Calculated properties

[RPBE//rev-vdW-DF2] reaction Ru(cod)(CO)3* → Ru(CO)3* + cod* on Ru(0001) precovered with 7.5 NH per nm², 1.59 nm² cell, cod: 1,5-cyclooctadiene (remark: it may split as it lands; the layer has a lower arrangement that the search missed; only an estimate, as no saddle converged; the reactant is unbound in this method, so this means little): forward barrier Ea,fwd, referenced to the adsorbed reactant = 1.10 eV
[optB88-vdW//rev-vdW-DF2] dissociation of adsorbed CH3 into adsorbed CH2 and H on the Co/Si-terminated CoSi2(110) surface (remark: the same calculation in rev-vdW-DF2 missed its lab check): forward barrier Ea,fwd, referenced to the adsorbed reactant = 0.70 eV
[RPBE//rev-vdW-DF2] H abstraction from adsorbed Mo((CH3)3CN)2(N(CH3)2)2, giving Mo(CH3C(CH2)(CH3)N)((CH3)3CN)(N(CH3)2)2* and H*, on Mo(110) at a CH3 precoverage of 5.7 nm⁻², 1.75 nm² surface supercell (remark: getting through the layer probably has a higher barrier; the reactant is unbound in this method, so this means little): forward barrier Ea,fwd, referenced to the adsorbed reactant = 4.88 eV
[rev-vdW-DF2] dissociation of adsorbed N(CH3)2 into adsorbed CH3NCH2 and H on the C-covered, Si-terminated NbSi2(10-12) surface (5.9 C nm⁻²), 1.53 nm² surface supercell (remark: this method missed its lab check on clean surfaces' barriers; the surface itself rearranges; the layer rearranges into a lower form than its reference; the layer has a lower arrangement that the search missed; counts from the reactant's rearranged layer; the top may be too high, as its layer is in a higher form than the reactant's; the search may have missed a lower arrangement of the layer; the layer is metastable; a lower path, on which other bonds change too, may exist; the barrier may be too low, as DFT didn't follow the whole path): forward barrier Ea,fwd, referenced to the adsorbed reactant = 1.37 eV